Formula & Symmetry & Functional & Energy of formation [eV per atom] & expt. \\
\hline
orthorhombic WO$_{3}$ & Pbcm & DFT-r2SCAN & -2.31 & WO3 (monoclinic, P21/c): formation enthalpy = -842.7 kJ/mol (298 K) \\